[HISS] Ba4PdAu (C2/c), (001) surface, 9.5 Å film: density of states within about 0.2 eV of the Fermi level = 0.803 states/eV per atom
[r2SCAN] K6AsBi (P-6m2): volume = 41.3 Å³ per atom
[HSE06] MnSb2 (111) surface (Pa-3), 11.2 Å film (remark: doubtful: it includes the strain energy of another functional's geometry): surface energy = 0.57 J/m²
[LDA] Ga4Al3P7 (Imm2), neutral Al vacancy (site 2 of 2), 28-atom cell (remark: doubtful: the moment doesn't fit the electron count, so bands are partly filled on this k-mesh): calculated widest gap near the Fermi level = 0.946 eV, calculated gap between filled and empty levels = 0.000 eV
[r2SCAN] HfRhAs (10-10) surface (P-62m), 5.7 Å film: surface energy = 1.93 J/m²
[LDA] Mg2SiO4 (Cmc21), Ir(Mg) center (4-fold site), 1 in 12: calculated gap between filled and empty levels = 0.765 eV
[HSE06+D3(BJ)] La2SeF2Cl2 (R-3m): calculated widest gap near the Fermi level = 3.677 eV, calculated gap between filled and empty levels = 3.677 eV
[r2SCAN-L] delafossite CuAlO2 (11-20) surface (R-3m), 5.7 Å film (remark: doubtful: it includes the strain energy of another functional's geometry): surface energy = 1.40 J/m²